Computed values

[r²SCAN] NbMo₈ in I4/mmm, #139: NN Mo–Mo separation = 2.69 Å, d_NN(Nb–Mo) = 2.77 Å
[r²SCAN] Sc₄Zr₂S₉ in P3̄c1, #165: ρλ product along the least favorable axis = 101 ×10⁻¹⁶ Ω m²
[r²SCAN] Rh₄Ir in I4/m, #87: modulus of rigidity = 178 GPa, Young's modulus E = 446 GPa, ν = 0.25, calculated density = 14.5 g cm⁻³, bulk modulus = 303 GPa, elastic anisotropy (universal index) = 0.25
[HSE] Zr₃PS₃ in I4₁32, #214: calculated direct band gap = 0.54 eV, calculated band-gap energy (incl. SOC) = 0.22 eV, calculated direct band gap with SOC = 0.54 eV